Calculated properties

- Zr2Nb9 in C2/m: LDA average volume per atom 17.9 Å^3/atom
- SrRuNiO6(11-20) surface in P312, 10.0 Å film: PBEsol calculated bandgap energy 0.15 eV
- ZrNbSb in I4/mmm: PBEsol density of states N(E) averaged over approximately EF ± 0.4 eV 0.552 states/eV per atom
- Hf3Sb(110) surface in I-4, 15.7 Å film: HSE06 calculated bandgap energy 0.00 eV
- MoCoNi2Si5(010) surface in Imm2, 7.6 Å film: LDA (remark: doubtful: it includes the strain energy of another functional's geometry) surface energy per unit area 2.01 J/m²
- SiGe in Pmmn, neutral Si-on-Ge antisite, 32-atom cell, Ge-rich: HSE06 (remark: doubtful: it includes the strain energy of another functional's geometry) ΔEf -0.07 eV
- MgHf2O5(001) surface in Cmcm, 10.4 Å film: r2SCAN average nearest-neighbor distance ⟨dNN⟩ 1.954 Å, slab thickness between the outermost nuclei 9.300 Å, closest atom–atom distance 1.831 Å
- BeHg4S5 in I-4: PBEsol enthalpy of formation -0.34 eV atom⁻¹
- Pd5Ag2Au in Cmmm: PET-MAD-S 1.6 (machine-learned potential) enthalpy of formation -0.04 eV atom⁻¹
- La2Ni4GeSi3 in P-4m2, neutral La-on-Ni antisite (site 2 of 3), 30-atom cell, from the pure elements: LDA (remark: doubtful: it includes the strain energy of another functional's geometry) ΔEf 2.24 eV
- SnSO in P213: LDA average volume per atom 15.7 Å^3/atom
- Ga2Al4N3P3 in Cm, neutral N vacancy (site 2 of 3), 24-atom cell: HSE06 calculated HOMO-LUMO gap 0.000 eV
- baddeleyite (zirconium(IV) oxide), Ga-on-Zr substitution, 1 in 8: r2SCAN largest atomic spin magnetic moment 0.613 μ_B
- Ru4Pt2CoNiAl8 in I4/mmm: PBEsol total magnetic moment per atom 0.03 Bohr magnetons per atom
- Mg2YAs2(0001) surface in P-3m1, 13.7 Å film: HSEsol E_vac − EF 2.14 eV
- HfTiGe in I4/mmm: r2SCAN length of lattice vector a 3.781 Å, lattice constant c 14.79 Å
- Zr2TiPd2Ni2As4 in P1, neutral Ni interstitial, 33-atom cell: HSE06 calculated HOMO-LUMO gap 0.000 eV
- rutile VO2 in P42/mnm: optB86b-vdW density of states N(E) averaged over approximately EF ± 0.4 eV 0.565 states/eV per atom, spin polarisation in the vicinity of the Fermi level 75.84 %, largest atomic spin magnetic moment 1.023 μ_B
- Sn3SSe5 in P31m: rev-vdW-DF2 average volume per atom 25.7 Å^3/atom
- Ba4SrIn6 in P-6m2, Ga-on-In substitution (10-fold site), 1 in 18: r2SCAN ΔE_sub 0.15 eV
- chalcopyrite magnesium germanium diphosphide, Y-on-Mg substitution, 1 in 8: HSE06 calculated maximum gap around the Fermi energy 1.913 eV, calculated HOMO-LUMO gap 0.000 eV [experimental value: undoped MgGeP2 (sphalerite, F-43m): band gap 2.0 eV]
- CsCNSe(010) surface in Pnma, 15.9 Å film: r2SCAN surface energy per unit area 0.12 J/m²
- CuZn3Ga(110) surface in Cmcm, 8.1 Å film: vdW-DF-C09 calculated bandgap energy 0.00 eV
- Zr6TeSe5 in P-62m: HISS+SOC calculated bandgap energy 0.00 eV
- NaLiO2 in P63/mmc, (11-20) surface, 4.9 Å film: HSE06 ionization energy 4.52 eV
- YSc4In3N8 in C2/m, O-on-N substitution (next to 2 In, 2 Sc and 2 Y), 1 in 16: r2SCAN+D3(BJ) calculated maximum gap around the Fermi energy 1.468 eV, calculated HOMO-LUMO gap 0.000 eV
- MgNi2P2 in I4/mmm: r2SCAN length of lattice vector a 3.816 Å, lattice constant c 9.000 Å, D_calc 5.162 g cm⁻³, average nearest-neighbor distance ⟨dNN⟩ 2.345 Å, closest atom–atom distance 2.174 Å
- ZrCoNiSn in F-43m: HSE06 density of states N(E) averaged over approximately EF ± 0.2 eV 0.693 states/eV per atom, average electron speed at the Fermi level 3.320 10⁵ m/s
- MoPt2-type WPt2: r2SCAN+SOC average volume per atom 15.1 Å^3/atom
- hexagonal LaBr3 in P63/m, Se substituting for Br, 1 in 18: vdW-DF2 net spin magnetisation per cell 0.999 μ_B, largest atomic spin magnetic moment 0.434 μ_B
- HfTi3Ga2 in Pmc21, neutral Ga vacancy (next to 1 Hf and 8 Ti), 24-atom cell: r2SCAN mean outward displacement of first-shell atoms from the defect site -0.122 Å, maximum host-atom displacement 0.579 Å
- Sb2CrS6 in C2/m, ultrathin sheet, 1 layer: r2SCAN+rVV10 enthalpy of formation -0.43 eV atom⁻¹